DFT results

formula & space group & case & functional & R(589 nm) [%] & refractive index at a wavelength of 589 nm & k at 589 nm & refractive index at a wavelength of 193 nm & k at 193 nm & measured \\
\hline
tetragonal barium titanate & - & - & PBEsol & 21.80 & 2.752 & 0.012 & 2.229 & 0.700 & refractive index = 2.39 (single crystal, wavelength not explicitly stated) \\
IrRuLaAsSi & P4mm, No. 99 & superlattice period 1 + 1 & r²SCAN+rVV10 & 42.23 & 3.345 & 2.069 & 2.053 & 2.014 & - \\
Al$_{2}$Ni$_{4}$IrRuC & P4mm, No. 99 & superlattice period 1 + 1 & r2SCAN & 57.16 & 2.631 & 3.373 & 2.144 & 1.793 & - \\
Sr$_{2}$Ag$_{2}$AsBi & P3m1, No. 156 & - & WC & 57.50 & 5.055 & 3.303 & 1.229 & 1.852 & - \\